First-principles data

amorphous In-Ga-Zn-O (In:Ga:Zn = 2:1:2), In atom (bonded to 6 O; 2.65 Å from the defect) at interstitial H (charge -1; as a hydroxyl; nearest metals In at 2.6 Å, Zn at 2.6 Å, Zn at 2.6 Å, In at 2.7 Å and In at 2.8 Å)
functional: HSE06 on r2SCAN geometries
remark: such values missed their lab check, which had only other elements; a learned potential made the glass; it may ionize in a larger cell; metals trap two of the electrons, and in HSE06 such forms are almost never as stable as charge +1
QCC C_Q for In-115: 244 MHz

HCHO* → HCO* + H* on Mo(110) precovered with 6.2 Br/nm², A = 1.12 nm²
functional: RPBE//rev-vdW-DF2
remark: any barrier to entering the layer is left out
apparent activation barrier, referenced to the gas-phase reactant: -0.43 eV

indium vacancy with 2 incorporated hydrogen atoms near the interface of amorphous HfO2 on amorphous In2O3, depth in a-In2O3 = 0.8 Å, relative to interface 1
functional: HSE06 hybrid DFT
remark: one site in one model
spin-only total magnetic moment of the supercell, charge state +4: 1 μ_B
highest Hirshfeld atomic spin density, on O, q = +4: 0.49 μ_B

protonolysis reaction RhCl3 + (CH3)3CNH2 → Rh((CH3)3CNH)Cl2 + HCl in the gas phase
functional: ωB97M-V//ωB97X-D3(BJ)
remark: this method missed its lab check on transition metals' reaction enthalpies; a ground state's spin is unsure
molar reaction enthalpy ΔrH at T = 298 K: -24.1 kJ mol⁻¹
free enthalpy of reaction ΔrG at 100 °C and 1 bar: -20.9 kJ mol⁻¹
free enthalpy of reaction ΔrG at 200 °C and 1 bar: -19.7 kJ mol⁻¹
free enthalpy of reaction ΔrG at 300 °C and 1 bar: -18.6 kJ mol⁻¹
free enthalpy of reaction ΔrG at 400 °C and 1 bar: -17.6 kJ mol⁻¹

diamond cubic Si, interstitial Rh atom (Rh_i), charge +1, spin 1, about Td symmetry, nucleus: Si with 4 Si at 2.36 Å, 6.08 Å from the atom with the most spin, mean of 24 alike
functional: PBEsol on HSE06 geometries
remark: not a gapped ground state in this method; the isotropic part lacks core polarization
isotropic hyperfine constant a(²⁹Si): -0.57 MHz
anisotropic ²⁹Si hyperfine constant b (A∥ = a + 2b): -0.40 MHz

amorphous In-Ga-Zn-O (In:Ga:Zn = 3:1:2), O atom (bonded to 2 In, 1 Ga and 1 Zn; 2.51 Å from the defect) at an O vacancy holding two H (charge 0; as two H on metals; the missing O was bonded to 2 In, 1 Ga and 1 Zn; nearest metals In at 2.0 Å, In at 2.2 Å, Ga at 2.3 Å, Zn at 2.8 Å and Ga at 3.3 Å)
functional: HSE06 on r2SCAN geometries
remark: such values missed their lab check; a learned potential made the glass; includes a lasting rearrangement of the glass
¹⁷O quadrupolar coupling constant C_Q: -2.03 MHz

amorphous indium zinc oxide with an atomic In:Zn ratio of 2:1, In atom (bonded to 6 O; 3.41 Å from the defect) at an O vacancy (charge 0; the missing O was bonded to 3 In and 1 Zn; nearest metals In at 2.0 Å, In at 2.1 Å, In at 2.5 Å, Zn at 2.8 Å and In at 3.0 Å)
functional: r2SCAN meta-GGA
remark: such values missed their lab check, which had only other elements; a learned potential made the glass; it may ionize in a larger cell
QCC C_Q for In-115: -159 MHz
quadrupolar asymmetry: 0.58

zinc-blende AlAs (space group F-43m), Al-site Si adjacent to Al-site Si (Si_Al–Si_Al), charge 0, atom: Si with 3 As at 2.40 Å and 3 Al at 2.94 to 2.96 Å, part of the defect
functional: r2SCAN ΔSCF
remark: such values missed their lab check; one k-point can split like atoms by about 0.3 eV; the frozen core may make Si's shifts 10 to 20% too large; less sure, as charge may have moved towards the hole
Si 2p XPS chemical shift vs. Si on the Al site (q = +1): -1.67 eV
final-state contribution to the Si 2p core-level shift relative to Si on the Al site in charge state +1: -0.06 eV

amorphous In-Ga-Zn oxide (In:Ga:Zn = 5:1:3), O atom (bonded to 2 In and 1 Ga; 3.93 Å from the defect) at interstitial H (charge -1; as H on metal; nearest metals In at 1.8 Å, In at 2.0 Å, Zn at 2.5 Å, Zn at 2.7 Å and In at 2.9 Å)
functional: HSE06 on r2SCAN geometries
remark: such values missed their lab check; a learned potential made the glass; usually not the lowest form at this charge
¹⁷O quadrupolar coupling constant C_Q: 4.15 MHz

paired La_Zr and V_O at the 180° DW on (100) in o-ZrO2 (Pca2_1), tetragonal pattern reversed, polar layers in register, charge +1, defect at (0, 0, 0) and (-0.25, -0.25, 0.25) in the non-polar parent cell, 3-fold O site, one defect per 51 Å² of wall
functional: HSE06 on r2SCAN+rVV10 geometries
remark: not checked against measurements; a lower state, in which the wall leaves or distant rows reverse, isn't counted; the wall slides freely from some places; the wall is held partway through a step, so it depends on the defects' spacing; uncorrected for its images' field, which can attract the wall
defect–domain-wall binding energy (positive = attractive): 1.120 eV

amorphous In-Ga-Zn-O (In:Ga:Zn = 2:3:1), Ga atom (bonded to 4 O; 2.34 Å from the defect) at interstitial H (charge -1; as H on metal; nearest metals In at 1.8 Å, Zn at 1.9 Å, Ga at 2.3 Å, In at 2.6 Å and In at 3.5 Å)
functional: HSE06 on r2SCAN geometries
remark: such values missed their lab check; a learned potential made the glass; usually not the lowest form at this charge; includes a lasting rearrangement of the glass
⁷¹Ga C_Q: 19.9 MHz

the reaction HCHO* → HCO* + H* on Al/Cu-terminated θ-CuAl2(101)
functional: RPBE//rev-vdW-DF2
activation energy from the adsorbed reactant: 1.03 eV
apparent activation barrier, referenced to the gas-phase reactant: 0.11 eV

zinc-doped ZrO2 in the polar Pca2_1 phase, Zn on 3.12% of cation sites with compensating V_O on 1.56% of O sites, (111) film with εxx = εyy = -2% in the film plane, one Zr31ZnO63 SQS supercell, homogeneous reversal via space group Pbcm, O atoms traversing the cation planes
functional: r2SCAN+rVV10
remark: this method missed its lab check; real films switch at far lower fields
homogeneous-switching coercive field from the path's steepest slope, forward: 12.6 MV/cm
backward-switching intrinsic Ec, from the steepest gradient of the energy–polarization path: 12.9 MV/cm

paraguanajuatite (Bi2Se3), interstitial K atom (K_i)
functional: HSE06 + a hydrogenic model with r2SCAN's band mass
remark: a lower state may be missing; spin-orbit coupling matters here, and is left out; this method missed its lab check
(0/+1) defect level above the top of the valence band: 0.84 eV
(0/+1) defect level below the bottom of the conduction band: 0.00 eV

Si-N cleavage at SiF2-NH in the silicon nitride ring model SiF2NH(SiH2NH)3 by HF + H3O⁺ (aq), 3 extra explicit H2O, [preassociated etchant] = 1 M, associative mechanism
functional: ωB97M-V/SMD//B3LYP-D4
remark: this method missed its lab check; another path, with a much lower barrier, may be taken instead; ωB97M-V's Si-N barriers are far below those from measured etch rates
Gibbs free energy barrier at 25 °C (largest rise from the reactants or any preceding minimum): 33.1 kJ mol⁻¹
log10 of the reaction rate per bond in 1/s from the Eyring equation at 25 °C with the preassociated etchant complex at 1 M: 7.0

bare Al(111) substrate, ordered monolayer of the phosphonic acid C18H39O3P (R-PO(OH)2 → RPO3* + H2, R = octadecyl), grafting density 4.84 molecules/nm², 1 per simulation cell
functional: BEEF-vdW on rev-vdW-DF2 geometries
remark: this kind of calculation missed its lab check; such changes were mostly too negative; a thicker slab binds a little more weakly; the molecules pull a cation off the surface, and may etch it
work function difference (coated minus uncoated): -1.74 eV

bare amorphous Al2O3, one impact of a neutral 35 eV Ar atom, perpendicular impact, aimed 0.79 Å laterally from an O atom lying 0.6 Å beneath the top and 0.88 Å from an Al atom 1.2 Å beneath the top, 0 K slab
functional: r2SCAN+rVV10 on r2SCAN geometries
remark: not checked against measurements; one trajectory, not a mean; a learned potential made the glass
net energy change of the relaxed slab plus any departed species at rest, relative to the pristine slab and the free projectile: 1.67 eV

rutile SnO2 (space group P42/mnm), Sn-site Mn (Mn_Sn), charge -1, spin 2, about C2h symmetry, nucleus: O with 1 Mn at 1.95 Å and 2 Sn at 2.07 to 2.08 Å, 1.95 Å from the atom with the most spin, mean of 2 alike
functional: PBEsol on HSE06 geometries
¹⁷O Fermi contact term: 0.26 MHz
uniaxial hyperfine constant b of the oxygen-17 nucleus (A∥ = a + 2b): 1.99 MHz
¹⁷O quadrupolar coupling constant CQ: 6.49 MHz
∫(ρ↑ − ρ↓) dV over the atom's Voronoi cell: 0.017 electrons

H at an interstitial site in amorphous In-Sn-Zn oxide (In:Sn:Zn = 4:1:1 at. ratio), averaged over samples
functional: HISS
remark: a learned potential made the glass; not checked against measurements
charge transition level ε(+1/-1) below the CBM using the lowest-energy site of each charge state (-1 state restricted to the hydride): -0.99 eV

solution-phase oxidation of the Si-Si linkage of SiH(OSiH3)2-SiH3 (a molecular cluster representing silicon's native oxide) by H2O2 together with NH3 in water, multi-step oxidation pathway, 3 extra explicit waters, 1 mol L⁻¹ pre-associated etchant
functional: B3LYP-D4/C-PCM
remark: this method missed its lab check; rough, as its top isn't a saddle
Gibbs free energy increase at 25 °C between the two points that define the ωB97M-V barrier: 51.4 kJ mol⁻¹

dissociation of adsorbed Zr(CH3C(CH2)CH3)Br3 into adsorbed ZrBr3 and adsorbed CH3C(CH2)CH3 on Al-terminated D023-ZrAl3(110)
functional: rev-vdW-DF2
remark: close to its periodic image, so may depend on the cell's size
Zr-C bond length in the transition state (breaking bond): 4.08 Å
imaginary frequency of the transition state (magnitude, rigid slab): 76 cm⁻¹
q_Bader(ads) at the TS: -1.83 e
ΔZPE‡ (forward): -0.03 eV

cubic In2O3, In-site Al adjacent to In-site Zn (Al_In–Zn_In), charge 0, spin 1/2, on the In site with 6 O at a mean 2.18 Å and the In site with 6 O at a mean 2.19 Å, about C1 symmetry, nucleus: Al with 6 O at 1.91 to 2.02 Å, part of the defect, 1.99 Å from the atom with the most spin
functional: HSE06 hybrid DFT
remark: a lower, rearranged state exists
²⁷Al quadrupolar coupling constant: 4.47 MHz
η_EFG: 0.84
∫(ρ↑ − ρ↓) dV over the atom's Voronoi cell: -0.009 electrons
s-projected spin magnetization within the atom's PAW sphere: -0.002 electrons
l = 1 component of the spin population in the atom's PAW sphere: -0.004 electrons
atomic d spin population ρd (PAW sphere): -0.002 electrons

alpha-GaN, Ga-site Zn adjacent to a Ga vacancy defect (Zn_Ga–Vac_Ga), total magnetic moment 2 μB for q = 0 and 3 μB for q = -1, metastable configuration at q = 0
functional: HSE06 hybrid DFT
remark: the same atoms are lower as another defect; may be a broken-symmetry spin state; the spin is unsure; such values missed their lab check
emission linewidth at 0 K for hole capture by the -1 charge state: 0.38 eV

AlN with dual cation substitution by Ca (16.7%) and Si (16.7%) in the layered-hexagonal (h-BN-type) phase, layers held planar, epitaxial constraint: wurtzite-phase (0001), biaxial strain +2%, single quasirandom configuration, Al32Ca8Si8N48
functional: r2SCAN+rVV10
effective coordination number of Al: 3.7
mean interatomic distance from Al to its bonded neighbors: 1.880 Å
effective coordination number of Ca: 4.6
mean interatomic distance from Ca to its bonded neighbors: 2.201 Å
effective coordination number of Si: 3.5
mean interatomic distance from Si to its bonded neighbors: 1.751 Å